Calculations on monoclinic sodium dititanate (Na2Ti2O5) in C2/m with PBE0 yield a calculated smallest valence-to-conduction band gap at the same k-point of 5.660 eV.

With HSE06, we obtain for hexagonal CuLaO2 in P63/mmc a calculated smallest valence-to-conduction band gap at the same k-point of 4.020 eV.

With HSE06, we obtain for rhombohedral HgMg3Se2Te2 in R3m a calculated smallest valence-to-conduction band gap at the same k-point of 1.228 eV.

With LDA, we obtain for Ge2STe in Cm a calculated smallest valence-to-conduction band gap at the same k-point of 0.386 eV.

With HSE06+D3(BJ), we obtain for rhombohedral GeSbSe3 in R-3 (+1% uniaxial strain along [1-100]) a calculated smallest valence-to-conduction band gap at the same k-point of 0.347 eV, an E_strained − E_unstrained of 0.497 meV atom⁻¹ and a σ_uniaxial (tensile > 0) of 0.626 GPa.

Calculations on tetragonal ScMgNO in P4/mmm (+2.4% uniaxial strain along [001]) with DD-RSH-CAM yield a calculated smallest valence-to-conduction band gap at the same k-point of 2.316 eV.

With M05-2X, we obtain for orthorhombic SnPb3Se4 in Cmmm (on the lattice of Ca3SnSe4) (remark: doubtful: the run may have ended in a false, metastable or unconverged electronic or spin state) a calculated smallest valence-to-conduction band gap at the same k-point of 0.605 eV.

With PBE0, we obtain for orthorhombic lithium hydrosulfide (LiHS) in Ama2 (on the lattice of LiHSe) a calculated smallest valence-to-conduction band gap at the same k-point of 5.311 eV.

With GW (G0W0 from r2SCAN), we obtain for orthorhombic arsenic trisulfide (As2S3) in Pnma a calculated smallest valence-to-conduction band gap at the same k-point of 1.829 eV. Measurements on As2S3 (phase not stated) find a smallest direct gap of 2.9 eV (single crystal, 10 K, strong direct-transition edge, optical absorption).

Calculations on tetragonal SnSi7 in I-42m (at 2 GPa) with r2SCAN yield a calculated smallest valence-to-conduction band gap at the same k-point of 0.787 eV.

With r2SCAN, we obtain for rhombohedral AlKSbH in R3m (+1% biaxial strain in the (0001) plane) a calculated smallest valence-to-conduction band gap at the same k-point of 2.296 eV.

With HSE06, we obtain for AgLiCdO2 in C2/m (on the lattice of NaLiCdO2) a calculated smallest valence-to-conduction band gap at the same k-point of 1.319 eV.

Calculations on monoclinic SnRb2F2Cl4 in C2/m with r2SCAN0 yield a calculated smallest valence-to-conduction band gap at the same k-point of 6.100 eV.

Calculations on rhombohedral SrRaBr4 in R-3m (+3% biaxial strain in the (0001) plane) with r2SCAN+rVV10 yield a calculated smallest valence-to-conduction band gap at the same k-point of 4.796 eV.

Calculations on tetragonal WLiRbO4 in I-4 (on the lattice of CsLiWO4) with GW (G0W0 from r2SCAN) yield a calculated smallest valence-to-conduction band gap at the same k-point of 6.899 eV.

With r2SCAN, we obtain for orthorhombic Al3GaSb2Bi2 in Fmm2 (-3% uniaxial strain along [010]) a calculated smallest valence-to-conduction band gap at the same k-point of 0.435 eV.